Simulation summary

DFT-PBEsol run on In5Ga2P3Sb4 (Cm, No. 8), neutral native In interstitial (In_i), pure-element reservoirs, 42-atom supercell finished: formation energy = 0.87 eV
DFT-r2SCAN run on ordered PdIn0.5Al0.5, (110)-oriented film, around 9 angstroms thick, outermost aluminum swapped out for zinc finished: work function = 4.62 eV